Au7Ag3Sn2Bi3 (P3m1), at 3 GPa
functional: PET-OMat-S (machine-learned potential)
volume per atom: 22.8 Å3/atom

RuNiGe2 (P21), at 8 GPa
functional: MACE-MPA-0 (machine-learned potential)
volume per atom: 13.1 Å3/atom